Computed values

CsLi2O4RbZn2 [C222], +2% uniaxial strain along [001], other dimensions held by MACE-MPA-0 (machine-learned potential) => energy relative to the unstrained cell 1.825 meV/atom, uniaxial stress, positive in tension 1.868 GPa
ordered In0.6Ga0.4As [R3m], +3% biaxial strain in the (0001) plane by N12 => energy relative to the unstrained cell 16.57 meV/atom, mean in-plane stress, positive in tension 3.359 GPa
Cd4SSeTe2 [R3m], +0.5% biaxial strain in the (0001) plane by Stillinger-Weber (force field) => energy relative to the unstrained cell 0.450 meV/atom, mean in-plane stress, positive in tension 0.475 GPa
WMo2Cr [F-43m], -0.75% biaxial strain in the (001) plane by r2SCAN => energy relative to the unstrained cell 2.833 meV/atom, mean in-plane stress, positive in tension -4.381 GPa
In2AlP3 [P-3m1], -3% biaxial strain in the (0001) plane by CHGNet 0.3.0 (machine-learned potential) => energy relative to the unstrained cell 9.672 meV/atom, mean in-plane stress, positive in tension -2.570 GPa
Si-III, +1.8% shear strain between [001] and [110] by SCC-DFTB (tight binding) => energy relative to the unstrained cell 0.929 meV/atom, shear stress 0.915 GPa
Hg3SeTe2 [I-4m2], -2.25% uniaxial strain along [100] by HISS+SOC => energy relative to the unstrained cell 2.767 meV/atom, uniaxial stress, positive in tension -1.185 GPa
Ge2N2O [Cmc21], +3% uniaxial strain along [010] by r²SCAN+D3(BJ)-ATM => energy relative to the unstrained cell 5.618 meV/atom, uniaxial stress, positive in tension 4.460 GPa